First-principles data

- B-phase vanadium dioxide: r2SCAN+U interband ε2 (3 eV) 2.3, interband ε2 (5 eV) 5.9
- beta-zinc orthoarsenite: r2SCAN hole mass (along b) 4.0 m_e, hole mass (at 4° from c) 6.8 m_e, hole mass (at 4° from the normal to the bc plane) 28 m_e
- CaNi2O4 in P-1: r2SCAN+U largest spin moment within a sphere 0.97 μB
- LaIr12B6 in R-3m: r2SCAN states at the Fermi level per eV per atom of its element (La 5d) 0.36, states at the Fermi level per eV per atom of its element (La 4f) 0.091, states at the Fermi level per eV per atom of its element (Ir 5d) 0.95, states at the Fermi level per eV per atom of its element (B 2p) 0.12